First-principles data

| Crystal | System | Method | Nearest surface Ru distance from adsorbate O [Å] |
|---|---|---|---|
| atomic O adsorbed on Ru(10-15) precovered with 1.2 dmbd per nm² | 1.69 nm² cell, dmbd: 2,3-dimethylbutadiene | rev-vdW-DF2 | 1.89 |